{"formula": "tetragonal BaLaB₁₂", "sg": "P4/mmm, no. 123", "xc": "r2SCAN", "shear modulus μ [GPa]": 143, "E [GPa]": 333, "transverse contraction ratio": 0.17, "mass per unit volume [g/cm^3]": 4.53, "incompressibility K [GPa]": 166, "universal anisotropy index A^U": 0.56}
{"formula": "InSI", "sg": "Pmmn", "xc": "HSE06", "calculated band gap E_g [eV]": 2.2}
{"formula": "Pd5Zn2As", "sg": "Pbam", "xc": "r2SCAN", "shortest Pd–As distance [Å]": 2.48, "shortest Pd–Zn distance [Å]": 2.56}
{"formula": "tetragonal Y₂NiGa₁₀", "sg": "I4/mmm, no. 139", "xc": "r2SCAN", "volume per atom [Å³ per atom]": 18}